Q: What does ωB97M-V/SMD//B3LYP-D4 give for H2PO4⁻ attack on Si(OH)F2-OH in aqueous solution with Si–O bond cleavage (3 additional explicit water molecules, 1 M etchant, associative mechanism) (remark: this method missed its lab check)?
A: The electronic energy change on forming the reactant complex from the isolated reactants is -62.0 kJ mol⁻¹, the electronic energy of the first transition state (Si-O bond formation) relative to the separated reactants is -54.9 kJ mol⁻¹, the electronic energy of the first intermediate (adduct) relative to the separated reactants is -68.0 kJ mol⁻¹, the ΔE(TS2, H transfer) relative to separated reactants is -38.4 kJ mol⁻¹, the relative electronic energy of the second intermediate (adduct, separated reactants set to zero) is -48.8 kJ mol⁻¹ and the electronic energy ΔE of the third TS (rupture of the Si–O bond) measured from the isolated reactants is -42.2 kJ mol⁻¹.

Q: What does r2SCAN on HSE06 geometries give for Ni replacing Ge in argutite (GeO2) (charge -2, spin 1, about D2h symmetry, nucleus: Ni with 6 O at 1.99 to 2.01 Å, part of the defect and with the most spin) (remark: transition-metal guests' couplings missed their lab check; much of the isotropic part may be the PAW potential's error; the orbital term is left out, and may be large)?
A: The A_iso(⁶¹Ni) is 63.6 MHz.